DFT-r2SCAN gives Ba8Rh3Ag2 (C2/m, No. 12) a nearest neighbours (Ba–Rh) of 2.99 Å and a nearest neighbours (Ba–Ag) of 3.37 Å.

r2SCAN+U+rVV10 gives RbFeInCl6 (C2, No. 5) a nearest neighbours (Fe–Cl) of 2.47 Å, a nearest neighbours (In–Cl) of 2.52 Å and a nearest neighbours (Rb–Cl) of 3.23 Å.

DFT-r2SCAN predicts that Y5Au2Bi (I4/mcm, No. 140) has a nearest neighbours (Y–Au) of 3.01 Å and a nearest neighbours (Y–Bi) of 3.29 Å.

r2SCAN+U gives Tl2Np2O7 (C2/m, No. 12) a nearest neighbours (Np–O) of 1.82 Å and a nearest neighbours (Tl–O) of 2.61 Å.